Computed values

crystal, symmetry, functional, result, expt.
Rb2AgSnBr5, #36, r2SCAN+rVV10 shifted to the HSE06 gap, refractive index at 589 nm (along a) 2.09; refractive index at 589 nm (along b) 2.13; refractive index at 589 nm (along c) 2.04, -
CaFeSi2O6, #15, r2SCAN+U, bulk modulus 117 GPa, "bulk modulus 117 GPa (hedenbergite, single crystal, 298 K, X-ray diffraction)"
Tl2Nb3TeS6, #189, r2SCAN, theoretical band gap 0.00 eV, -
vanadium aluminium carbide MAX phase, -, r2SCAN, resistivity times mean free path along worst axis 33.0 ×10⁻¹⁶ Ω m², -
C7H7LiO4, #14, r2SCAN+rVV10, gap slope with pressure -121 meV/GPa; theoretical gap slope with log volume 1.82 eV; theoretical least direct gap slope with log volume 1.84 eV; hydrostatic bulk modulus 15.0 GPa, -
TlCmW2O8, #15, r2SCAN, field gradient Vzz (Tl) -2.33 ×10²¹ V/m²; field gradient's asymmetry (Tl) 0.36; field gradient Vzz (W) 30.2 ×10²¹ V/m²; field gradient's asymmetry (W) 0.84, -
Ga4Al2Sn, #2, r2SCAN, states at the Fermi level 0.37 per eV per atom, -
Ca2Ni2Rh3B4, Fmmm, r2SCAN, states at the Fermi level 0.33 per eV per atom, -
Sc2Pd3Zn4, #12, r2SCAN, field gradient Vzz (Sc) 4.18 ×10²¹ V/m²; field gradient's asymmetry (Sc) 0.11; quadrupole coupling size (Sc) 22.2 MHz; highest NQR line (Sc) 4.76 MHz, -
La4Rh6O19, #197, r2SCAN, mean Bader basin volume (La) 18.1 Å³; mean Bader basin volume (Rh) 10.3 Å³; mean Bader basin volume (O) 11.9 Å³, -
C19H16N2OS, #1, r2SCAN+rVV10 shifted to the HSE06 gap, refractive index at long wavelengths 1.87; electronic permittivity 3.48; refractive index at 589 nm 1.94; birefringence at long wavelengths 0.328; birefringence at 589 nm 0.409; Abbe number 13, -
Y12Co5In, Immm, r2SCAN, volume 24.9 Å³/atom, -